r²SCAN run on Zr₂FePtSb₂ (zirconium iron platinum antimonide) (I4̄2d, tetragonal) finished: shear modulus = 72.3 GPa, Young's modulus = 186 GPa, Poisson ratio = 0.29, density = 9.28 g/cm³, hydrostatic bulk modulus = 146 GPa, universal anisotropy index = 0.03
r²SCAN run on Cs₃RbRu₂O₈ (cesium rubidium ruthenium oxide) (P3̄m1, trigonal) finished: largest spin moment within a sphere = 0.79 μB
r²SCAN+U shifted to the HSE06 gap run on Cd₂Ga₃CrO₈ (cadmium gallium chromium oxide) (R3̄m, rhombohedral) finished: refractive index at long wavelengths = 1.97, electronic permittivity = 3.89, refractive index at 589 nm = 2.02, birefringence at long wavelengths = 0.036, birefringence at 589 nm = 0.041, Abbe number = 30
r²SCAN run on V₃Ru₄Ge (vanadium ruthenium germanide) (R3̄m, rhombohedral) finished: states at the Fermi level = 0.74 per eV per atom
r²SCAN run on SrRhGe₃ (strontium rhodium germanide) (I4mm, tetragonal) finished: mean Bader charge (Sr) = 1.39 e, mean Bader charge (Rh) = -0.87 e, mean Bader charge (Ge) = -0.17 e
r²SCAN run on Cr₄TiSe₈ (chromium titanium selenide) (P3̄m1, trigonal) finished: magnetisation = 0.51 T, spin polarisation at Fermi level = 29 %
r²SCAN run on V-Al compound VAl₅ (P6₃22, hexagonal) finished: states at the Fermi level per eV per atom of its element (V 3d) = 1.43, states at the Fermi level per eV per atom of its element (Al 3p) = 0.17
HSE run on Ga1 Ge2 La1 O7 (P2₁/c, monoclinic) finished: calculated least direct gap = 5.13 eV, calculated band gap with spin-orbit coupling = 4.95 eV
r²SCAN run on LaPd2P2 (I4/mmm) finished: electrons per atom (filled shells, P 3p) = 3.5, band centre from the Fermi level (filled shells, P 3p) = -4.52 eV
r²SCAN run on Ta2VRu3 (Pmma) finished: states at the Fermi level per eV per atom of its element (Ta 5d) = 0.58, states at the Fermi level per eV per atom of its element (V 3d) = 0.95, states at the Fermi level per eV per atom of its element (Ru 4d) = 0.34
HSE run on Bi3CuO6 (P2/m) finished: calculated least direct gap = 1.59 eV, calculated band gap with spin-orbit coupling = 1.44 eV, calculated least direct gap with spin-orbit coupling = 1.55 eV
HSE run on RbPaO2S (P4mm) finished: calculated least direct gap = 3.43 eV, calculated band gap with spin-orbit coupling = 3.02 eV, calculated least direct gap with spin-orbit coupling = 3.19 eV